Calculated properties

Within DFT (r2SCAN), one F atom captured by the Si monovacancy in Mo3Si (Pm-3n, #223) (F in 5-fold Mo coordination) (remark: not checked against measurements) is found to have a binding energy Eb between the vacancy and the F interstitial (zero-point vibrations omitted, positive if binding is favourable) of 3.17 eV and a vacancy trapping energy of interstitial fluorine with zero-point correction (positive when trapping is favorable) of 3.20 eV.